DFT results

- Mn3 Si5 Tm2 (space group P4/mnc), (110) facet, Tm-terminated, with Si and Mn beneath and, on the other side, Mn-terminated, with Si beneath: r2SCAN averaged surface energy E_surf 1.80 J/m^2, average tensile surface stress (τ11 + τ22)/2 1.3 N/m
- Pd1 Pt3 Y4 (space group Pm), (100) facet, YPt-terminated, with YPt, Y and Pt beneath and, on the other side, Y-terminated, with Pd beneath: r2SCAN averaged surface energy E_surf 1.29 J/m^2, average tensile surface stress (τ11 + τ22)/2 1.6 N/m